Computed values

When the reaction CH3C(O)2CHC(CH3)O* → acac* + O* on Ni(111) (acac: acetylacetonate) is calculated with rev-vdW-DF2 (remark: this method missed its lab check), the ETS − EIS, with the adsorbed reactant as initial state is 0.07 eV.
When the dissociation of adsorbed CHCHCHCHCC into adsorbed CCHCHCHCC and H on Mo/N-terminated β-Mo₂N(001) is calculated with rev-vdW-DF2 (remark: this method missed its lab check), the ETS − EIS, with the adsorbed reactant as initial state is 0.57 eV.
When loss of one H atom from adsorbed C₂H₅ to the surface, forming C₂H₄* and H*, on Si-terminated TiSi₂ (C54) (111) is calculated with optB88-vdW//rev-vdW-DF2 (remark: the same calculation in rev-vdW-DF2 missed its lab check), the ETS − EIS, with the adsorbed reactant as initial state is 1.39 eV.
When the bond scission of adsorbed CH₃C(C)C(C)CH that gives CH₂C(C)C(C)CH* and H* on ruthenium (101̄1) is calculated with rev-vdW-DF2 (remark: this method missed its lab check), the ETS − EIS, with the adsorbed reactant as initial state is 0.52 eV.
When the RuH(PF₃)₂_ads → Ru(PF₃)₂_ads + H_ads step on the Ru/Si-terminated surface of CsCl-type RuSi(110) is calculated with RPBE//rev-vdW-DF2, the ETS − EIS, with the adsorbed reactant as initial state is 0.62 eV.
We ran optB88-vdW//rev-vdW-DF2 on the bond scission of adsorbed SiHI₂ that gives SiHI* and I* on molybdenum (111) (remark: the same calculation in rev-vdW-DF2 missed its lab check; the saddle is mainly another motion than the bond's breaking; a reactant or product has no intact minimum; further bonds break past the saddle) and found that its ETS − EIS, with the adsorbed reactant as initial state is 0.05 eV.
We ran r²SCAN+rVV10//rev-vdW-DF2 on the reaction CO2* → CO* + O* on Rh(111) precovered with 6.0 O per nm² (1.01 nm² cell) (remark: the same calculation in rev-vdW-DF2 missed its lab check on clean surfaces' barriers; the barrier may be too high, as the path starts above the reactants' lowest state; the slab's lower magnetic state isn't used) and found that its ETS − EIS, with the adsorbed reactant as initial state is 1.32 eV, its Ea,rev (from separately adsorbed products) is 1.55 eV, its TS energy vs. gas-phase reactant is 0.88 eV and its ΔETS relative to the clean surface (gas-phase reference for both) is 0.73 eV.
When the reaction Ta(CH3)3Cl2* → Ta(CH3)2Cl2* + CH3* on N-terminated ε-TaN(10-11) is calculated with rev-vdW-DF2 (remark: this method missed its lab check; it probably has a faster way to split; further bonds break past the saddle), the ETS − EIS, with the adsorbed reactant as initial state is 0.09 eV and the TS energy vs. gas-phase reactant is -3.38 eV.
We ran RPBE//rev-vdW-DF2 on the dissociation of adsorbed AlF into adsorbed Al and F on the Al-terminated Al₃Ti(110) surface and found that its ETS − EIS, with the adsorbed reactant as initial state is 0.74 eV and its TS energy vs. gas-phase reactant is -0.91 eV.
We ran r²SCAN+rVV10//rev-vdW-DF2 on the bond scission of adsorbed CH₃C(O)CHC(O)CHO that gives CH₃C(O)CHC(O)CO* and H* on copper (111) (remark: the same calculation in rev-vdW-DF2 missed its lab check) and found that its ETS − EIS, with the adsorbed reactant as initial state is 1.02 eV.
We ran RPBE//rev-vdW-DF2 on the reaction Al(CH3CH(CH2)CH3)3Cl* → Al(CH3CH(CH2)CH3)2Cl* + CH3CH(CH2)CH3* on Al-terminated Al3Ta(110) (remark: an earlier saddle may be higher; only an estimate, as no saddle converged; further bonds break past the saddle) and found that its ETS − EIS, with the adsorbed reactant as initial state is 0.55 eV.
We ran RPBE//rev-vdW-DF2 on Br atom transfer from adsorbed SiBr₂Cl₂ to the Si-terminated (112) surface of tetragonal MoSi₂, leaving SiBrCl₂* (remark: the reactant is unbound in this method, so this means little) and found that its ETS − EIS, with the adsorbed reactant as initial state is 0.67 eV.
When the reaction Ni(Cp)* → Ni* + (Cp)* on Ni/Si-terminated NiSi(111) is calculated with RPBE//rev-vdW-DF2, the ETS − EIS, with the adsorbed reactant as initial state is 1.24 eV.
We ran rev-vdW-DF2 on the reaction Ni(tmeda)Cl2* → Ni(CH3N(CH2)CH2CH2N(CH3)CH3)Cl2* + H* on Al/Ni-terminated NiAl(110) precovered with 6.1 Cl per nm² (1.64 nm² cell, tmeda: tetramethylethylenediamine) (remark: this method missed its lab check on clean surfaces' barriers; the search may have missed a lower arrangement of the layer; the barrier may be too low, as DFT didn't follow the whole path) and found that its ETS − EIS, with the adsorbed reactant as initial state is 1.25 eV and its ΔETS relative to the clean surface (gas-phase reference for both) is -0.31 eV.
We ran optB88-vdW//rev-vdW-DF2 on the surface reaction cyclo[C(CHCH₂)CHCHCHCH](ads) → cyclo[C(CHCH)CHCHCHCH](ads) + H(ads) on CoAl(110) with mixed Al/Co termination (remark: the same calculation in rev-vdW-DF2 missed its lab check) and found that its ETS − EIS, with the adsorbed reactant as initial state is 0.47 eV.
We ran rev-vdW-DF2 on the reaction HCO(a) → CO(a) + H(a) on RhSi(011) in the MnP structure with Si termination (axes b < a < c) (remark: this method missed its lab check) and found that its ETS − EIS, with the adsorbed reactant as initial state is 0.78 eV.
We ran optB88-vdW//rev-vdW-DF2 on the reaction HCO* → CH* + O* on Ir(111) precovered with 5.8 CH per nm² (1.03 nm² cell) (remark: the same calculation in rev-vdW-DF2 missed its lab check on clean surfaces' barriers; the barrier may be too high, as the path starts above the reactants' lowest state) and found that its ETS − EIS, with the adsorbed reactant as initial state is 1.92 eV, its Ea,rev (from separately adsorbed products) is 1.54 eV and its ΔETS relative to the clean surface (gas-phase reference for both) is 0.76 eV.
When *SiHCH₃ → *SiCH₃ + *H on NbSi₂(101̄2) (Si-terminated) is calculated with rev-vdW-DF2 (remark: this method missed its lab check), the ETS − EIS, with the adsorbed reactant as initial state is 0.03 eV.
We ran rev-vdW-DF2 on the reaction Ru(cyclo[C(CHCH3)CHCHCHCH])(EtCp)* → Ru(EtCp)* + cyclo[C(CHCH3)CHCHCHCH]* on Al-terminated RuAl(100) (remark: this method missed its lab check; a bond is so stretched that an adsorbate may be little more than its pieces) and found that its ETS − EIS, with the adsorbed reactant as initial state is 0.12 eV.
We ran rev-vdW-DF2 on the bond scission of adsorbed CH₃N(CH)CHCH(O)N(CH₃)CH₃ that gives CH₃N(C)CHCH(O)N(CH₃)CH₃* and H* on cobalt (0001) (remark: this method missed its lab check) and found that its ETS − EIS, with the adsorbed reactant as initial state is 0.42 eV.
We ran r²SCAN+rVV10//rev-vdW-DF2 on the surface dissociation step N(CH₃)₂* + * → CH₃NCH₂* + H* on Al/Rh-terminated RhAl(110) (remark: the same calculation in rev-vdW-DF2 missed its lab check) and found that its ETS − EIS, with the adsorbed reactant as initial state is 0.58 eV.